[r2SCAN] low-density non-crystalline InGaZnO₄ (mass density 4.75 g/cm³), In atom (neighbours O at 2.00, 2.04, 2.06 and 2.32 Å; nearest metal Zn at 2.96 Å; 2.68 Å from the defect) at an O vacancy (charge +2; the missing O was bonded to 2 In and 1 Zn; nearest metals In at 2.5 Å, Zn at 2.6 Å, In at 2.7 Å, Ga at 3.3 Å and Ga at 3.6 Å) (remark: such values missed their lab check, which had only other elements; a learned potential made the glass; the structure isn't a minimum in HSE06; includes a lasting rearrangement of the glass): nuclear quadrupole interaction constant C_Q(¹¹⁵In) = 467 MHz, ηQ = 0.67